First-principles data

Si$_{0.5}$Ge$_{0.5}$(100)-(2×1) slab with one H adsorbed on each atom of the surface dimers, Si3H8 adsorbed, simulation cell cross-section 1.22 nm² | transition-state theory on rev-vdW-DF2//r2SCAN+rVV10 (remark: not checked against measurements; one random arrangement of the alloy) | log10 of the rate constant of molecular desorption in s⁻¹ (150 °C): 12.9
bare (110) face of tungsten, (cyclopentadienyl)tris(dimethylamido)hafnium adsorbed on a full inhibitor layer of octylphosphonic acid (bound by OctPO3H2 → PC8H18O3* + ½ H2; 5.4 per nm²), simulation cell cross-section 1.48 nm² | transition-state theory on optB88-vdW//r2SCAN+rVV10 (remark: not checked against measurements; with estimated vibrations) | log10 of the rate constant of molecular desorption in s⁻¹ (150 °C): 9.6 | log10 of the rate constant of molecular desorption in s⁻¹ (250 °C): 11.5 | log10 of the rate constant of molecular desorption in s⁻¹ (350 °C): 12.7
amorphous MoO3 with 4.1 OH per nm² (a model of molybdenum's native oxide), H2O adsorbed on a full inhibitor layer of ethanol (bound by EtOH + OH* → C2H5O* + H2O; 3.4 per nm²), 1.46 nm² cell | transition-state theory on ωB97M-V//r2SCAN+rVV10 (remark: r2SCAN+rVV10 missed its lab check on layers' densities and losses; one patch of a glass that a learned potential made) | log10 of the rate constant of molecular desorption in s⁻¹ (150 °C): 12.9
Cu2O(100) with 5.6 bridging OH per nm² (a model of copper's native oxide), carrying the product of Ru(C6H6)(chd) → C12H13Ru* + H* (by C-H scission, and then H2O leaves to the gas, taking the surface's OH with it), H2 adsorbed, simulation cell cross-section 1.43 nm² | transition-state theory on optB88-vdW//r2SCAN+rVV10 (remark: not checked against measurements; the precursor's own reaction is doubtful) | log10 of the rate constant of molecular desorption in s⁻¹ (150 °C): 12.8 | log10 of the rate constant of molecular desorption in s⁻¹ (250 °C): 12.9 | log10 of the rate constant of molecular desorption in s⁻¹ (350 °C): 13.0 | log10 of the rate constant of molecular desorption in s⁻¹ (450 °C): 13.0
bare (100) face of TiN, tricarbonyl(1,3-cyclohexadiene)ruthenium adsorbed on a full inhibitor layer of aniline (bound by aniline → C6H6N* + ½ H2; 4.5 per nm²), less one molecule per cell,, simulation cell cross-section 1.78 nm² | transition-state theory on r2SCAN+rVV10 (remark: not checked against measurements; with estimated vibrations) | log10 of the rate constant of molecular desorption in s⁻¹ (150 °C): 12.3
bare Mo(110), H2 adsorbed on a full inhibitor layer of trimethoxy(propyl)silane (bound by Si(nPr)(OMe)3 → SiC5H13O2* + CH2O* + ½ H2; 2.0 per nm²), 1.54 nm² cell | transition-state theory on optB88-vdW//r2SCAN+rVV10 (remark: r2SCAN+rVV10 missed its lab check on layers' densities and losses) | log10 of the rate constant of molecular desorption in s⁻¹ (150 °C): 11.5 | log10 of the rate constant of molecular desorption in s⁻¹ (250 °C): 11.5 | log10 of the rate constant of molecular desorption in s⁻¹ (350 °C): 11.5 | log10 of the rate constant of molecular desorption in s⁻¹ (450 °C): 11.4
bare (111) face of copper, tricarbonyl(trimethylenemethane)ruthenium adsorbed on a full inhibitor layer of thiophene (bound by thiophene → C4H3S* + ½ H2; 4.7 per nm²), less one molecule per cell,, simulation cell cross-section 1.48 nm² | transition-state theory on optB88-vdW//r2SCAN+rVV10 (remark: not checked against measurements; the inhibitors move aside, over an unknown barrier; with estimated vibrations) | log10 of the rate constant of molecular desorption in s⁻¹ (150 °C): 8.3 | log10 of the rate constant of molecular desorption in s⁻¹ (250 °C): 10.1 | log10 of the rate constant of molecular desorption in s⁻¹ (350 °C): 11.3
β-Si3N4(0001) with 6.0 OH and 6.0 NH per nm², carrying the product of O-H* + Mo(NtBu)2(NMe2)2 → O-Mo(NtBu)2(NMe2)* + HNMe2, H2 adsorbed, simulation cell cross-section 1.50 nm² | transition-state theory on r2SCAN+rVV10 (remark: not checked against measurements; the precursor's own reaction is doubtful; the slab has a lower form) | log10 of the rate constant of molecular desorption in s⁻¹ (350 °C): 13.1 | log10 of the rate constant of molecular desorption in s⁻¹ (450 °C): 13.0
amorphous HfO$_2$ with 6.7 OH/nm², trichloro(cyclopentadienyl)hafnium adsorbed on a full inhibitor layer of acetylacetone (enol) (bound by Hacac + OH* → C5H7O2* + H2O; 3.3 per nm²), simulation cell cross-section 1.19 nm² | transition-state theory on r2SCAN+rVV10 (remark: not checked against measurements; one patch of a glass that a learned potential made; with estimated vibrations) | log10 of the rate constant of molecular desorption in s⁻¹ (150 °C): 12.2
bare (0001) face of ruthenium, dicobalt hexacarbonyl tert-butylacetylene adsorbed on a full inhibitor layer of (dimethylamino)trimethylsilane (bound by SiMe3(NMe2) → SiC5H14N* + ½ H2; 1.9 per nm²), simulation cell cross-section 1.57 nm² | transition-state theory on r2SCAN+rVV10 (remark: not checked against measurements; it binds more strongly between the inhibitors; with estimated vibrations) | log10 of the rate constant of molecular desorption in s⁻¹ (150 °C): 12.2
bare Ir(111), tetrakis(dimethylamido)hafnium adsorbed on a full inhibitor layer of (dimethylamino)trimethylsilane (bound by SiMe3(NMe2) → SiC5H14N* + ½ H2; 1.9 per nm²), 1.59 nm² cell | transition-state theory on rev-vdW-DF2//r2SCAN+rVV10 (remark: not checked against measurements; with estimated vibrations) | log10 of the rate constant of molecular desorption in s⁻¹ (150 °C): 11.9
amorphous SiO$_2$ with 4.1 OH/nm², (tert-butylimido)tris(dimethylamido)tantalum adsorbed on a full inhibitor layer of (dimethylamino)trimethylsilane (bound by SiMe3(NMe2) + H* → SiC3H9* + C2H7N; 2.8 per nm²), less one molecule per cell,, simulation cell cross-section 1.45 nm² | transition-state theory on optB88-vdW//r2SCAN+rVV10 (remark: not checked against measurements; one patch of a glass that a learned potential made; the slab has a lower form; with estimated vibrations) | log10 of the rate constant of molecular desorption in s⁻¹ (150 °C): 8.3 | log10 of the rate constant of molecular desorption in s⁻¹ (250 °C): 10.5 | log10 of the rate constant of molecular desorption in s⁻¹ (350 °C): 12.0